TaAl₂ (space group Pnma, No. 62), Mn replacing Ta (Mn_Ta), 1 in 8 | DFT (PBEsol) | substitution energy 0.6 eV
La₆BiSe₅ (space group C2/m, No. 12), Cl replacing Se (Cl_Se) (site 1 of 3), 1 in 15 | HSE06 hybrid DFT | density of states within about 0.4 eV of the Fermi level 0.461 states/eV per atom